hydroxylated α-Al2O3(0001), with 15.3 bridging OH per nm², surface O atom (bonded to 2 Al, and to Hf of the adsorbate; level with the adsorbate-free surface's top heavy atom; one of 2 alike) beside the adsorbed product of the step O-H* + O-Hf(NEtMe)3* → (O)2Hf(NEtMe)2* + HNEtMe (earlier: Hf(NEtMe)4 binds at O-H and loses NEtMe as HNEtMe), coverage 0.73 per nm² | r2SCAN+rVV10 (remark: the product may have lower forms) | shortest bond length O-Al: 1.79 Å | longest bond length O-Al: 1.93 Å | bond length O-Hf (to the adsorbate): 1.92 Å